First-principles data

La₂Pt₄B (P2₁/m) | r2SCAN | CIELAB lightness L*: 75 | a* coordinate in CIELAB color space: 2 | CIELAB b* (+ yellow, − blue): 1 | metric chroma C*_ab: 3
Sc3IrIn3Si2 (P-62m) | r2SCAN | mean atomic volume: 19.5 Å3/atom
CoIn6Sn2 (P-62m) | r2SCAN | main component V_zz of the EFG tensor at Co: 0.67 ×10²¹ V/m² | η_Q(Co): 0.00 | size of the Co NMR quadrupolar coupling C_Q: 6.76 MHz | Co NQR frequency ν_NQR (highest line): 1.45 MHz | main component V_zz of the EFG tensor at Sn: 7.64 ×10²¹ V/m² | η_Q(Sn): 0.00
TaNi₂Ir (Cmcm) | r2SCAN | stiffness matrix element C44: 85.7 GPa | stiffness matrix element C55: 84.0 GPa | stiffness matrix element C66: 123 GPa